Simulation summary

Zr$_3$N$_2$(010) slab (space group No. 71), 9.0 Å film by HSE06 (remark: doubtful: it includes the strain energy of another functional's geometry) → surface energy 1.64 J m-2
LaSnSe (space group P4/nmm), (100) surface, 4.2 Å film by BEEF-vdW (remark: doubtful: it includes the strain energy of another functional's geometry) → surface energy 0.56 J m-2
PtAu4Ag (space group Cmc21), (010) surface, 14.8 Å film by PET-OMAD-S (machine-learned potential) → surface energy 1.08 J m-2
Ni$_3$Ga$_2$Al(110) slab (space group No. 123), 8.1 Å film by HSE06 (remark: doubtful: it includes the strain energy of another functional's geometry) → surface energy 1.41 J m-2
Hf2RuRh (space group Fm-3m), (110) surface, 4.6 Å film by BEEF-vdW (remark: doubtful: it includes the strain energy of another functional's geometry) → surface energy 1.83 J m-2
Sc$_3$Ru$_2$Cu(110) slab (space group No. 123), 4.5 Å film by r2SCAN → surface energy 1.79 J m-2
Ta2RuPt (space group I4/mmm), (100) surface, 8.1 Å film by HISS+SOC (remark: doubtful: it includes the strain energy of another functional's geometry) → surface energy 3.27 J m-2
orthorhombic PbCl$_2$(110) slab, 3.6 Å film by LDA (remark: doubtful: it includes the strain energy of another functional's geometry) → surface energy 0.33 J m-2
In$_2$Ga$_2$N$_3$As(11$\bar{2}$0) slab (space group No. 160), 8.9 Å film by mBEEF (remark: doubtful: it includes the strain energy of another functional's geometry) → surface energy 0.67 J m-2
Ga4Se3Te3 (space group Cm), (010) surface, 4.0 Å film by r2SCAN → surface energy 0.27 J m-2
MgSc2Ir (space group P4/mmm), (110) surface, 13.2 Å film by HSE06 (remark: doubtful: it includes the strain energy of another functional's geometry) → surface energy 1.14 J m-2
Ti$_2$MoAu(110) slab (space group No. 123), 11.3 Å film by HSE06 (remark: doubtful: it includes the strain energy of another functional's geometry) → surface energy 2.09 J m-2
Ni7Al3 (space group C2/m), (010) surface, 7.3 Å film by PBEsol → surface energy 2.46 J m-2
YAgOSe(11$\bar{2}$0) slab (space group No. 166), 9.9 Å film by HISS (remark: doubtful: it includes the strain energy of another functional's geometry) → surface energy 0.54 J m-2
ScVO3 (space group R-3), (0001) surface, 9.3 Å film by PBEsol → surface energy 1.15 J m-2
AuSnSb(001) slab (space group No. 198), 13.3 Å film by r2SCAN+SOC (remark: doubtful: it includes the strain energy of another functional's geometry) → surface energy 0.45 J m-2
Au4Cu3 (space group I4/mmm), (100) surface, 7.3 Å film by HSE06 (remark: doubtful: it includes the strain energy of another functional's geometry) → surface energy 1.08 J m-2
TaZn$_8$(100) slab (space group No. 139), 16.3 Å film by HSE06 (remark: doubtful: it includes the strain energy of another functional's geometry) → surface energy 0.80 J m-2
Ag2ClBr (space group Fmm2), (100) surface, 16.8 Å film by PET-MAD-S 1.6 (machine-learned potential) → surface energy 0.10 J m-2
Sc5AsSe4 (space group Immm), (100) surface, 5.7 Å film by r2SCAN → surface energy 1.03 J m-2
YO$_2$(010) slab (space group No. 12), 5.6 Å film by LAK (remark: doubtful: it includes the strain energy of another functional's geometry) → surface energy 1.60 J m-2
InGa$_3$N$_2$As$_2$(010) slab (space group No. 8), 7.2 Å film by r2SCAN+D3(BJ) → surface energy 0.07 J m-2
Pd3Ni4 (space group R3m), (11-20) surface, 5.2 Å film by MEAM (force field) → surface energy 1.71 J m-2
SrO$_2$(100) slab (space group No. 71), 10.5 Å film by r2SCAN → surface energy 0.90 J m-2
Li$_2$NbO$_3$(010) slab (space group No. 12), 13.2 Å film by r2SCAN → surface energy 1.77 J m-2
Zr6NbRh5 (space group Immm), (001) surface, 13.7 Å film by PET-OMat-S (machine-learned potential) → surface energy 1.40 J m-2
NbMo$_8$(110) slab (space group No. 139), 6.7 Å film by PET-OMAD-S (machine-learned potential) → surface energy 3.09 J m-2
MnFe2Co3 (space group Cmmm), (010) surface, 12.0 Å film by MEAM (force field) → surface energy 2.05 J m-2
hcp Ag(10$\bar{1}$1) slab (space group No. 194), 10.9 Å film by r2SCAN → surface energy 0.96 J m-2 [lab value: Ag (Fm-3m): mean surface energy = 1.14 J/m²]
HfZr$_2$NbN$_4$(11$\bar{2}$0) slab (space group No. 160), 6.4 Å film by r2SCAN → surface energy 2.69 J m-2
TlGeSbBr$_6$(11$\bar{2}$0) slab (space group No. 149), 3.6 Å film by PBEsol → surface energy 0.17 J m-2
Sc$_4$HfAl$_2$(0001) slab (space group No. 166), 21.8 Å film by LDA (VWN) (remark: doubtful: it includes the strain energy of another functional's geometry) → surface energy 1.35 J m-2